DFT results

## amorphous In-Ga oxide (In:Ga = 1:5), O atom (bonded to 3 Ga; 2.65 Å from the defect) at an O vacancy (charge 0; the missing O was bonded to 3 Ga; nearest metals Ga at 1.5 Å, Ga at 1.8 Å, Ga at 2.1 Å, Ga at 3.2 Å and Ga at 3.5 Å)
r2SCAN results
remark: not checked against measurements; a learned potential made the glass; with the core hole its sign may differ
initial-state chemical shift of the O 1s binding energy from its mean in the defect-free film: 0.04 eV
initial-state contribution to the O 1s binding energy shift, referenced to the same atom with no defect present: -0.54 eV

## amorphous InGaZnO4 (cooled at 270 K/ps), O atom (bonded to 1 In, 1 Ga and 1 Zn; 3.29 Å from the defect) at interstitial H (charge +1; as a hydroxyl; nearest metals Ga at 2.6 Å, Zn at 2.7 Å, In at 2.7 Å, In at 3.0 Å and In at 3.0 Å)
r2SCAN results
remark: not checked against measurements; a learned potential made the glass; includes a lasting rearrangement of the glass; without the cell's charged background, about 0.2 eV higher per unit of positive charge; with the core hole its sign may differ
initial-state chemical shift of the O 1s binding energy from its mean in the defect-free film: -0.10 eV
initial-state contribution to the O 1s binding energy shift, referenced to the same atom with no defect present: -0.07 eV

## amorphous form of Ga2O3, O atom (bonded to 3 Ga; 3.18 Å from the defect) at an O vacancy holding one H (charge +1; as H on metal; the missing O was bonded to 3 Ga; nearest metals Ga at 1.7 Å, Ga at 2.5 Å, Ga at 2.6 Å, Ga at 3.6 Å and Ga at 3.6 Å)
r2SCAN results
remark: not checked against measurements; a learned potential made the glass; includes a lasting rearrangement of the glass; without the cell's charged background, about 0.2 eV higher per unit of positive charge; with the core hole its sign may differ
initial-state chemical shift of the O 1s binding energy from its mean in the defect-free film: -0.56 eV
initial-state contribution to the O 1s binding energy shift, referenced to the same atom with no defect present: -0.04 eV

## amorphous In-Ga-Zn oxide (In:Ga:Zn = 2:1:1), O atom (bonded to 1 In, 1 Ga and 1 Zn; 2.43 Å from the defect) at interstitial H (charge -1; as a hydroxyl; nearest metals In at 2.6 Å, In at 2.7 Å, Zn at 2.8 Å, Ga at 2.8 Å and Zn at 3.2 Å)
r2SCAN results
remark: not checked against measurements; a learned potential made the glass; it may ionize in a larger cell; metals trap two of the electrons, and in HSE06 such forms are almost never as stable as charge +1; without the cell's charged background, about 0.2 eV higher per unit of positive charge; with the core hole its sign may differ
initial-state chemical shift of the O 1s binding energy from its mean in the defect-free film: -0.06 eV
initial-state contribution to the O 1s binding energy shift, referenced to the same atom with no defect present: -0.21 eV